crystal  symmetry  system  theory  remark  result  experiment
Mg4STe3  P3m1  Cl substituting for Te (site 2 of 3), 1 in 12  DFT-LDA  -  calculated largest gap near E_F 1.563 eV; calculated energy gap between occupied and unoccupied states 0.000 eV  -
alpha-quartz germanium dioxide  -  -  HSE06@PBE  -  calculated largest gap near E_F 5.297 eV; calculated energy gap between occupied and unoccupied states 5.297 eV  band gap 6.6 eV (hexagonal, quartz type)
cubic ZrSrBaGeO6  #216  neutral Sr on the Ba site, periodic cell with 40 atoms  HSE06@PBE  -  calculated largest gap near E_F 5.991 eV; calculated energy gap between occupied and unoccupied states 5.991 eV  -
ZrSiC2  P63mc  -  DFT (r2SCAN)  -  calculated largest gap near E_F 0.994 eV; calculated energy gap between occupied and unoccupied states 0.994 eV  -
orthorhombic cesium calcium chloride (CsCaCl3)  #65  neutral Li in an interstitial position, (110) biaxial strain ε = -1.5% (indexed on the ordered crystal's axes), 30 atoms per cell  PBE+D3(BJ)  -  calculated largest gap near E_F 5.249 eV; calculated energy gap between occupied and unoccupied states 0.000 eV  -
rhombohedral ordered Sc0.8In0.2N  #166  neutral In on the Sc site (site 2 of 2), periodic cell with 30 atoms  hybrid DFT (HSE06)  -  calculated largest gap near E_F 1.939 eV; calculated energy gap between occupied and unoccupied states 1.939 eV  -
ordered GeS0.5Se0.5  -  P incorporated on the S sublattice in a sheet, biaxial strain ε_∥ = -1.2%, P doping level 12.5%  HSEsol  -  calculated largest gap near E_F 1.058 eV; calculated energy gap between occupied and unoccupied states 0.000 eV; total magnetization of the cell 1 μ_B; maximum local spin moment 0.109 μ_B  -
trigonal ordered Cd0.5Zn0.5S  #156  neutral Zn self-interstitial, periodic cell with 36 atoms  HSE06@PBE  doubtful  calculated largest gap near E_F 1.423 eV  -